Formula; Space group; Case; Method; Mean radial displacement of the defect's first coordination shell (positive outward) [angstrom]; Maximum atomic displacement in the host lattice [angstrom]
AgAl intermetallic; P3m1; neutral Ag vacancy defect (site 3 of 4), periodic cell with 32 atoms; DFT (PBEsol); -0.042; 0.102
GaAl2P2As; P3m1; neutral P on the As site, periodic cell with 24 atoms; DFT (PBEsol); -0.057; 0.068
FePtPd2Ni4 intermetallic; P4mm; neutral Ni vacancy defect (next to 4 Ni, 4 Pd and 4 Pt), periodic cell with 32 atoms; r2SCAN meta-GGA; 0.002; 0.048
AlAs; I-4m2; neutral As vacancy, under -1% of biaxial strain in the (001) plane, 32-atom cell; DFT (PBEsol); -0.318; 0.419
Ga5AlP3As3; P1; neutral Al-on-P antisite (site 3 of 3), 36-atom cell; DFT (PBEsol); 0.085; 0.134
hafnium titanium nitride (HfTiN); Pmn21; neutral Ti on the Hf site, periodic cell with 24 atoms; DFT (PBE); -0.052; 0.066
ordered TiSnS3.5Se0.5; P3m1; neutral Ti on the Sn site (site 1 of 2), periodic cell with 36 atoms; PBE+D3(BJ); -0.102; 0.164
SnGe15; P3m1; neutral Ge vacancy (site 6 of 15), 48-atom cell; r2SCAN meta-GGA; -0.317; 0.334
silver copper gallium selenide (AgCuGa2Se4); I-4; neutral Cu vacancy defect, periodic cell with 32 atoms; DFT (PBEsol); -0.123; 0.148
ScNi2Si2; I4/mmm; neutral Si-on-Ni antisite, 25-atom cell; DFT (PBE); 0.122; 0.122
CoNiSi4; R-3m; neutral Si vacancy (4-fold site), 24-atom cell; DFT (PBEsol); 0.022; 0.068
ordered Hf0.5Zr0.5O2; Cmmm; neutral Hf vacancy defect, periodic cell with 24 atoms; DFT (PBE); 0.225; 0.580